DFT results

Q: What does DFT (PBEsol) give for rubidium orthoarsenate (Rb3AsO4) (space group P63) (remark: doubtful)?
A: The directional harmonic mean hole mass ⟨1/m_h*⟩⁻¹ is 6.902 m₀.

Q: What does BLYP give for Ag1 Cs1 Te2 Zn1 (space group I-4m2)?
A: The directional harmonic mean hole mass ⟨1/m_h*⟩⁻¹ is 0.392 m₀.

Q: What does EV93 give for As2 Ca2 Sr1 (space group P-3m1)?
A: The directional harmonic mean hole mass ⟨1/m_h*⟩⁻¹ is 0.666 m₀.

Q: What does r2SCAN meta-GGA give for Hg2 Mg1 Se1 Te3 Zn1 (space group Pmm2)?
A: The directional harmonic mean hole mass ⟨1/m_h*⟩⁻¹ is 0.148 m₀.

Q: What does EV93 give for Mg2V2O7 (space group C2/m)?
A: The directional harmonic mean hole mass ⟨1/m_h*⟩⁻¹ is 2.439 m₀.

Q: What does r2SCAN meta-GGA give for K4Rb2Au4BrCl (space group I-4m2)?
A: The directional harmonic mean hole mass ⟨1/m_h*⟩⁻¹ is 0.291 m₀, the highest zone-center phonon frequency of the computed cell is 143.5 cm⁻¹ and the mixing energy relative to Rb6Au4BrCl and K6Au4BrCl in the I4/mmm structure is 2.157 meV/atom.

Q: What does r2SCAN meta-GGA give for calcium orthogermanate (Ca2GeO4) (space group Ama2)?
A: The directional harmonic mean hole mass ⟨1/m_h*⟩⁻¹ is 1.208 m₀.

Q: What does r2SCAN+D3(BJ) give for SrAlInSnO6 (space group R3) (remark: doubtful)?
A: The directional harmonic mean hole mass ⟨1/m_h*⟩⁻¹ is 2.323 m₀.

Task: estimate the TASK result for Ca1 Mg2 Se3 (space group P-3m1).
Answer: directional harmonic mean hole mass ⟨1/m_h*⟩⁻¹ 0.504 m₀

Task: estimate the HSE06 hybrid DFT result for Rb2KIrCl6 (space group I4/m) (remark: doubtful).
Answer: directional harmonic mean hole mass ⟨1/m_h*⟩⁻¹ 5.380 m₀

Q: What does DFT (PBEsol) give for Be1 Mg2 O3 (space group Cc) (remark: doubtful)?
A: The directional harmonic mean hole mass ⟨1/m_h*⟩⁻¹ is 1.132 m₀.

Task: estimate the r2SCAN meta-GGA result for Cu1 S1 Sb1 Si1 (space group R3m).
Answer: directional harmonic mean hole mass ⟨1/m_h*⟩⁻¹ 0.289 m₀, VRH shear modulus G 38.21 GPa, E_Hill 96.92 GPa, C11 130.6 GPa and C12 43.64 GPa